Computed values

Os2Al3 [I4/mmm] (single-crystalline, (110) top surface, I ∥ [1-10], specularity parameter p = 0 at all surfaces) was studied in r2SCAN + a Boltzmann size-effect model (remark: not checked against measurements; its bulk resistivity comes from a calculation that missed its lab check), where its electrical resistivity as a 5 nm thin film at 295 K equals 26.0 μΩ·cm, its electrical resistivity as a 10 nm thin film at 295 K equals 18.6 μΩ·cm and its electrical resistivity as a 20 nm thin film at 295 K equals 14.3 μΩ·cm.